| formula | symmetry | system | method | mean outward shift of the defect site's first shell of neighbours [Å] | largest shift of a host atom [Å] |
|---|---|---|---|---|---|
| 1T'-MoTe2 | - | neutral Te monovacancy (site 1 of 4), supercell of 24 atoms | r²SCAN+D3(BJ) | -0.047 | 0.269 |
| beta-Si3N4 | P6_3/m | neutral Si monovacancy, supercell of 28 atoms | PBE | 0.134 | 0.201 |
| ordered Ge0.375Si0.625 | R3m | neutral Si-on-Ge antisite defect (site 3 of 3), supercell of 32 atoms | PBE | -0.037 | 0.044 |
| SnSiGe2 | Cm | neutral Ge-on-Si antisite (site 3 of 3), 36-atom cell | PBEsol | 0.043 | 0.046 |
| ScTaO4 | Cmmm | neutral Sc-on-Ta antisite defect, 24-atom supercell at -1.6% (001) epitaxial strain, {001} in tetragonal indexing | PBEsol | 0.089 | 0.113 |
| ordered Mg0.5Zn0.5F2 | Cmmm | neutral F monovacancy (next to 2 Mg and 1 Zn), 24-atom supercell at -2% (001) epitaxial strain, {001} in tetragonal indexing | PBE | -0.064 | 0.459 |
| ordered Sc0.8Al0.2N | C2/m | neutral N monovacancy (next to 2 Al and 4 Sc), supercell of 30 atoms | r²SCAN | 0.080 | 0.128 |
| WMoSe2Te2 | P3m1 | neutral Mo-on-Te antisite (next to 3 W), 24-atom cell | rev-vdW-DF2 | -0.144 | 0.163 |
| TaWMo2N4 | P3m1 | neutral N monovacancy (next to 1 Mo and 3 Ta), supercell of 32 atoms | PBEsol | -0.094 | 0.208 |
| Ge2Si3 | P-1 | neutral Si vacancy (site 3 of 3), 30-atom cell | PBEsol | -0.394 | 0.636 |
| As2Te3 | C2/m | neutral Te-on-As antisite defect (next to 1 As and 5 Te), supercell of 30 atoms | PBE+D3(BJ) | 0.127 | 0.216 |
| NiCu2Al | F-43m | neutral Cu monovacancy (next to 4 Al and 4 Cu), supercell of 32 atoms | PBEsol | -0.152 | 0.242 |
| CdHg2S3 | P3m1 | neutral Hg monovacancy (site 1 of 2), supercell of 24 atoms | PBEsol | -0.153 | 0.172 |
| NbP | I4_1md | neutral P-on-Nb antisite defect, supercell of 36 atoms | PBEsol | 0.001 | 0.077 |
| rocksalt NaBr | - | neutral Na monovacancy, supercell of 32 atoms | PBE | 0.090 | 0.106 |
| Hf2CSn MAX phase | - | neutral Hf-on-Sn antisite defect, supercell of 32 atoms | r²SCAN | 0.012 | 0.057 |
| ordered AlAs0.75P0.25 | P-43m | neutral Al-on-P antisite defect, supercell of 64 atoms | PBEsol | 0.164 | 0.164 |
| ordered Ta0.5Nb0.5N | P-6m2 | neutral Ta-on-Nb antisite defect, supercell of 36 atoms | PBEsol | -0.012 | 0.013 |
| ordered Sb2S1.5Te1.5 | P-1 | neutral S-on-Sb antisite defect (site 2 of 2), supercell of 30 atoms | LDA | 0.078 | 0.448 |
| ordered Sc0.5Al0.5N | C2/m | neutral Al monovacancy, 36-atom supercell under +1% (11-20) biaxial strain ({110} of the parent cubic lattice) | PBE | 0.147 | 0.161 |
| CaScPt4 | F-43m | neutral Ca-on-Sc antisite, 24-atom cell | PBEsol | 0.030 | 0.046 |
| SrTiGeO5 | P21/c | neutral O vacancy (site 4 of 5), 32-atom cell | PBEsol | 0.090 | 0.212 |
| Hf2TiN3 | P-3m1 | neutral Ti monovacancy, supercell of 48 atoms | PBE | 0.083 | 0.111 |
| GeSi2N4 | Pm | neutral Si monovacancy (site 1 of 4), supercell of 28 atoms | PBEsol | 0.054 | 0.166 |
| KCo2In9 | P6/mmm | neutral In monovacancy (10-fold site), supercell of 24 atoms | PBE | -0.049 | 0.172 |
| ordered Ge1.5Si1.5N4 | Imm2 | neutral N monovacancy (site 2 of 4), supercell of 28 atoms | PBE | 0.030 | 0.127 |
| Pb2HfTiO6 | Amm2 | neutral Pb monovacancy, supercell of 30 atoms | PBEsol | 0.284 | 0.355 |
| Ti3AlN4 | P3m1 | neutral N vacancy (site 3 of 4), 32-atom cell | PBEsol | -0.022 | 0.143 |
| Ni4Mn3Al | Im-3m | neutral Ni monovacancy, supercell of 32 atoms | PBEsol | -0.071 | 0.074 |
| Cd3SSeTe | Imm2 | neutral Cd monovacancy (next to 2 S and 2 Se), supercell of 30 atoms | PBE | -0.076 | 0.195 |
| InGaPSb | Pmm2 | neutral Ga-on-P antisite, under -1.6% of biaxial strain in the (001) plane (on the ordered crystal's own axes), 32-atom cell | PBE | 0.023 | 0.145 |
| LiCaSb | P4/nmm | neutral Li vacancy, under +1% of biaxial strain in the (001) plane (on the ordered crystal's own axes), 24-atom cell | PBEsol | -0.013 | 0.159 |